C10H14N8O5 [Pmmn]; r2SCAN+rVV10; electron density-of-states effective mass 7.4 m0; effective DOS Nc (T = 300 K) 5e+20 per cm³; splitting between the lowest and second-lowest conduction bands 0.00 eV; effective hole mass 3.0 m0; hole DOS mass mdh 4.6 m0; VB effective density of states at room temperature 2.5e+20 per cm³
gaudefroyite (Ca4Mn3O3(BO3)3(CO3)); r2SCAN+U; electron density-of-states effective mass 5.1 m0; effective DOS Nc (T = 300 K) 2.9e+20 per cm³; energy offset of the next same-spin conduction band 0.00 eV; ΔE from CBM to opposite-spin CBM 1.19 eV; effective hole mass 5.4 m0; hole DOS mass mdh 3.9 m0
Mg2Ga3CrS8 [R-3m]; r2SCAN; electron density-of-states effective mass 0.65 m0; effective DOS Nc (T = 300 K) 1.3e+19 per cm³; energy offset of the next same-spin conduction band 0.00 eV; effective hole mass 1.5 m0; hole DOS mass mdh 7.4 m0; VB effective density of states at room temperature 5.1e+20 per cm³
Hg3O(AsO4) [P21/c]; r2SCAN; electron density-of-states effective mass 1.4 m0; effective DOS Nc (T = 300 K) 4.2e+19 per cm³; splitting between the lowest and second-lowest conduction bands 0.00 eV; effective hole mass 5.5 m0; hole DOS mass mdh 10 m0; VB effective density of states at room temperature 8e+20 per cm³
CuCrZrS4 [Cm, No. 8]; r2SCAN; electron density-of-states effective mass 1.4 m0; effective DOS Nc (T = 300 K) 4e+19 per cm³; energy offset of the next same-spin conduction band 0.09 eV; effective hole mass 1.4 m0; hole DOS mass mdh 1.4 m0; VB effective density of states at room temperature 4e+19 per cm³
RbSrBeCl5 [C2/c, No. 15]; r2SCAN+rVV10; electron density-of-states effective mass 0.48 m0; effective DOS Nc (T = 300 K) 8.4e+18 per cm³; splitting between the lowest and second-lowest conduction bands 0.61 eV; effective hole mass 6.3 m0; hole DOS mass mdh 6.3 m0; VB effective density of states at room temperature 3.9e+20 per cm³
Ag2SiTe2Se [Cmc21]; r2SCAN+rVV10; electron density-of-states effective mass 0.15 m0; effective DOS Nc (T = 300 K) 1.5e+18 per cm³; splitting between the lowest and second-lowest conduction bands 0.58 eV; effective hole mass 0.68 m0; hole DOS mass mdh 1.2 m0; VB effective density of states at room temperature 3.3e+19 per cm³
C4H8Cl3NO [Cc, No. 9]; r2SCAN+rVV10; electron density-of-states effective mass 7.6 m0; effective DOS Nc (T = 300 K) 5.3e+20 per cm³; splitting between the lowest and second-lowest conduction bands 0.00 eV; effective hole mass 5.8 m0; hole DOS mass mdh 4.9 m0; VB effective density of states at room temperature 2.7e+20 per cm³
C8H7BrO3 [C2/c, No. 15]; r2SCAN+rVV10; electron density-of-states effective mass 9.0 m0; effective DOS Nc (T = 300 K) 6.7e+20 per cm³; splitting between the lowest and second-lowest conduction bands 0.00 eV; effective hole mass 4.8 m0; hole DOS mass mdh 6.3 m0; VB effective density of states at room temperature 4e+20 per cm³
Cr2UTcO8 [Cmmm]; r2SCAN+U; electron density-of-states effective mass 6.3 m0; effective DOS Nc (T = 300 K) 4e+20 per cm³; energy offset of the next same-spin conduction band 0.03 eV; effective hole mass 0.60 m0; hole DOS mass mdh 1.7 m0; VB effective density of states at room temperature 5.5e+19 per cm³
C22H42 [P-1, No. 2]; r2SCAN+rVV10; electron density-of-states effective mass 3.7 m0; effective DOS Nc (T = 300 K) 1.8e+20 per cm³; splitting between the lowest and second-lowest conduction bands 0.13 eV; effective hole mass 5.9 m0; hole DOS mass mdh 5.7 m0; VB effective density of states at room temperature 3.5e+20 per cm³
Sr2ScGaS5 [Cmc2_1, No. 36]; r2SCAN; electron density-of-states effective mass 0.83 m0; effective DOS Nc (T = 300 K) 1.9e+19 per cm³; splitting between the lowest and second-lowest conduction bands 0.08 eV; effective hole mass 1.7 m0; hole DOS mass mdh 2.1 m0; VB effective density of states at room temperature 7.5e+19 per cm³